Calculations on an ordered monolayer of the carboxylic acid C7HF5O2 (R-COOH → RCOO* + ½ H2, R = pentafluorophenyl) on bare Ni(111) (3.85 molecules per nm², 2 per cell) with optB88-vdW on rev-vdW-DF2 geometries (remark: not checked against measurements; uncertain by about 0.2 μB) yield an adsorption-induced change in the spin magnetic moment of the ferromagnetic slab of 0.2 μB per molecule.

Calculations on an ordered monolayer of the carboxylic acid C7H5F9O2 (R-COOH → RCOO* + ½ H2, R = 1H,1H,2H,2H-perfluorohexyl) on (0001) face of bare cobalt (1-molecule cell, 3.17 molecules/nm²) with BEEF-vdW on rev-vdW-DF2 geometries (remark: not checked against measurements; uncertain by about 0.2 μB) yield an adsorption-induced change in the spin magnetic moment of the ferromagnetic slab of 0.0 μB per molecule.